Calculated properties

When In on Si's site in 4H-SiC in P63mc (4H polytype, charge 0, spin 1/2, on the hexagonal site of Si, about C1 symmetry, nucleus: C with 4 Si at 1.89 to 1.90 Å, 2.89 Å from the atom with the most spin) is calculated with r²SCAN on HSE06 geometries, the ∫(ρ↑ − ρ↓) dV over the atom's Voronoi cell is 0.092 electrons.
When the (Va_{Si} + Ge_{Si}) complex in Si (charge -1, spin 3/2, about C3v symmetry, nucleus: Si with 4 Si at 2.36 to 2.37 Å, 2.37 Å from the atom with the most spin, mean of 3 alike) is calculated with PBEsol on HSE06 geometries (remark: the ground state is unsure), the ∫(ρ↑ − ρ↓) dV over the atom's Voronoi cell is 0.045 electrons.